First-principles data

At the DFT (LDA) level, U2Hf [P6/mmm] shows a depth of absorption at 30.4 nm by TDDFT of 8.8 nm, a depth of absorption at 58.4 nm by TDDFT of 8.2 nm, a reflectance at 30.4 nm by TDDFT of 3.42 % and a reflectance at 58.4 nm by TDDFT of 10.0 %.
According to DFT-r2SCAN, Li₂BaMg₂Si₂ [#166] has a depth of absorption at 30.4 nm by TDDFT of 181.7 nm, a depth of absorption at 58.4 nm by TDDFT of 26.1 nm, a reflectance at 30.4 nm by TDDFT of 0.10 %, a reflectance at 58.4 nm by TDDFT of 1.5 % and a depth of absorption at 30.4 nm over that at 58.4 nm of 7.0.
At the DFT (LDA) level, Mo₂TcAlSi₅ [#107] shows a depth of absorption at 30.4 nm by TDDFT of 20.2 nm, a depth of absorption at 58.4 nm by TDDFT of 16.3 nm, a reflectance at 30.4 nm by TDDFT of 0.45 % and a reflectance at 58.4 nm by TDDFT of 33.7 %.
At the DFT (LDA) level, Fr₂SiCl₆ [#225] shows a depth of absorption at 30.4 nm by TDDFT of 211.1 nm, a depth of absorption at 58.4 nm by TDDFT of 12.8 nm, a reflectance at 30.4 nm by TDDFT of 0.26 %, a reflectance at 58.4 nm by TDDFT of 8.9 % and a depth of absorption at 30.4 nm over that at 58.4 nm of 16.4.